Calculated properties

Compound  System  Theory  Remark  E$_{TS}$ − E(gas-phase reactant) [eV]
NH$_3$(ads) → NH$_2$(ads) + H(ads) on Mo(110) at a N(CH$_3$)$_2$ precoverage of 2.7 nm⁻²  1.12 nm² cell  RPBE//rev-vdW-DF2  any barrier to entering the layer is left out  0.32
reaction Ir(EtCp)(cod)* → Ir(EtCp)* + cod* on Ir(111) precovered with 7.4 O per nm²  1.61 nm² cell, cod: 1,5-cyclooctadiene  r²SCAN+rVV10//rev-vdW-DF2  the same calculation in rev-vdW-DF2 missed its lab check on clean surfaces' barriers; DFT didn't follow the whole path  0.28
CH$_3$CH(CH$_3$)OH(ads) → CH$_3$CH(CH$_2$)OH(ads) + H(ads) on Rh(111) at a PF$_3$ precoverage of 3.0 nm⁻²  1.01 nm² cell  rev-vdW-DF2  this method missed its lab check on clean surfaces' barriers; any barrier to entering the layer is left out  -0.23
reaction Ru(EtCp)(dmpd)* → Ru(CH3C(CH)CHC(CH2)CH3)(EtCp)* + H* on Ru(0001) precovered with 7.5 O per nm²  1.59 nm² cell, dmpd: 2,4-dimethylpentadienyl  r²SCAN+rVV10//rev-vdW-DF2  the same calculation in rev-vdW-DF2 missed its lab check on clean surfaces' barriers; any barrier to entering the layer is left out  -1.25
the reaction MoH2Cp2* → MoHCp2* + H* on Si-terminated tetragonal MoSi2(112) precovered with 15.7 Si per nm²  1.65 nm² cell  optB88-vdW//rev-vdW-DF2  the same calculation in rev-vdW-DF2 missed its lab check on clean surfaces' barriers; the barrier may be far too high, as the path may not begin at the reactant's lowest pose; the search may have missed a lower arrangement of the layer; the layer is metastable  -0.71
reaction Al(acac)Cl2* → AlCl2* + acac* on Al-terminated θ-CuAl2(001)  acac: acetylacetonate  RPBE//rev-vdW-DF2  DFT didn't follow the whole path  0.61
*Ni(CO)$_4$ → *Ni(CO)$_3$ + *CO on NiAl(110) (Al/Ni-terminated, Ni precoverage 22.4 nm⁻²)  0.94 nm² cell  optB88-vdW//rev-vdW-DF2  the same calculation in rev-vdW-DF2 missed its lab check on clean surfaces' barriers  -2.27